Calculated properties

[DFT-r2SCAN] CsCl-type RhAl(110) / N-terminated rock-salt TaN(111) (7 atomic planes) / CsCl-type RhAl(110) junction, layers named in order from the bottom, domain matching 8:12:8 in surface cells, strain within 2.9%, close-packed rows offset in azimuth by 7° then 7° relative to the preceding layer (remark: an idealized interface; a layer is distorted or partly rebuilt): interlayer spacing at the bottom RhAl/TaN interface = 3.02 angstrom, shortest Al-N distance across the bottom TaN/RhAl interface = 3.17 angstrom, shortest Rh-N distance across the bottom TaN/RhAl interface = 3.25 angstrom